## Na4CO4 (C2/c), fluorine dopant on an oxygen site
DFT-HSE06 results
defect acceptor charge transition level (CTL) relative to EV from the HSE06 hybrid functional: 4.89 eV

## magnesium copper antimonide (Mg5Cu3Sb5) (P3m1)
DFT-r2SCAN results
crystal density: 5.32 g/cm³
decomposition energy ΔEd (compound minus competing phases): 68 meV per atom
cohesive energy (E_coh): 2.83 eV atom⁻¹
Fermi-level density of states: 0.30 per eV per atom

## potassium magnesium cadmium oxide (K4MgCdO4) (I222)
DFT-r2SCAN results
volume per atom: 18.1 Å3/atom

## barium copper thorium telluride (Ba2Cu2ThTe5) (Cm)
r²SCAN+rVV10 results
volume per atom: 30.5 Å3/atom

## CaBe2As2 (P-3m1)
r²SCAN+rVV10 results
crystal density: 3.94 g/cm³
decomposition energy ΔEd (compound minus competing phases): -116 meV per atom
cohesive energy (E_coh): 4.00 eV atom⁻¹

## ordered Sr0.2Ca0.8O (C2/m)
DFT-r2SCAN results
energy gain upon hole self-trapping: 0.26 eV
separation between the STH level and the top of the valence band: 1.01 eV

## Rb2Sn2O3 (Imma)
DFT-r2SCAN results
ΔEf: -1.57 eV atom⁻¹

## F on a fourfold site next to Ge and Sr in ZrO2 at a relative chemical potential Δμ(O) of −1.2 eV
VASP (HSE06 single points, Freysoldt) results
trap depth of the first electron: 1.14 eV
optical trap energy of the first electron: 2.70 eV